- Cs₂Al₂P₂S (No. 12): HSE06 minimum first-shell coordination distance d_min of Cs 3.377 Å, maximum distance from Cs to its first-shell neighbors 3.377 Å